Computed values

crystal  system  functional  result
the third transition state in the aqueous cleavage of the Si-C bond of SiF3-CH3 (a cluster model of a low-k organosilicate) by water  4 further explicit waters, in pure water, associative path; at this point: Si-C breaks and H transfer  B3LYP-D4/C-PCM  Si-C distance (bond to the leaving group) 2.054 Å; magnitude of the imaginary frequency 1132 cm-1
first-order saddle point along the gas-phase silylation pathway from SiH(CH3)3 + SiH4 to CH3SiH(CH3)SiH3 + CH4  S = 0 pathway  ωB97X-D3(BJ)  Si-C distance (breaking bond) 2.19 Å; Si-C Mayer bond order (breaking bond) 0.54; H-Si distance (breaking bond) 2.04 Å; H-Si Mayer bond order (breaking bond) 0.31; Si-Si distance (forming bond) 2.78 Å; Si-Si Mayer bond order (forming bond) 0.41
transition state of the gas-phase ligand exchange Al(CH3CH(CH3)O)(CH3)2 + Si2H6 → AlH(CH3CH(CH3)O)(CH3) + CH3SiH2SiH3  S = 0 pathway  ωB97X-D3(BJ)  Si-C distance (forming bond) 2.22 Å; Si-C Mayer bond order (forming bond) 0.56
the intermediate in the aqueous cleavage of the Si-C bond of Si(OH)3-CH2OH (a cluster model of a low-k film, as made or after a plasma) by OH⁻  3 further explicit waters, etchant at 1 mol/L, associative path; at this point: adduct  B3LYP-D4/C-PCM  Si-C distance (bond to the leaving group) 1.909 Å
formation of CH3SiH2SiH(CH3)CH3 from SiH(CH3)3 and SiH2 via gas-phase insertion  -  ωB97X-D3(BJ)  Si-C distance (reacting bond in the first reactant) 1.87 Å; Si-C Mayer bond order (reacting bond in the first reactant) 1.11; Hirshfeld charge on the Si in the first reactant 0.36 e
intermediate in the aqueous cleavage of the Si-C bond of Si(OH)3-CH3 (a cluster model of a low-k organosilicate) by HF with H3O⁺  3 further explicit waters, etchant at 1 mol/L, its parts already together, associative path; at this point: adduct  B3LYP-D4/C-PCM  Si-C distance (bond to the leaving group) 1.861 Å; Si-F distance (new bond) 1.707 Å; angle between the new bond and the bond to the leaving group 97 degrees
the second intermediate in the aqueous cleavage of the Si-C bond of Si(CH2SiH3)2F-CH2SiH3 (a cluster model of SiC or SiCO) by water  3 further explicit waters, in pure water, associative path; at this point: adduct  B3LYP-D4/C-PCM  Si-C distance (bond to the leaving group) 1.966 Å; Si-O distance (new bond) 1.748 Å; angle between the new bond and the bond to the leaving group 91 degrees
gaseous Si(nBu)F2⁺  singlet, cation of: butyldifluorosilicon  ωB97X-D3(BJ)  Si-C distance (center to ligand) 1.815 Å; Si-F distance (center to ligand) 1.554 Å; smallest C-Si-F angle 121 degrees; largest C-Si-F angle 123 degrees; F-Si-F angle 113 degrees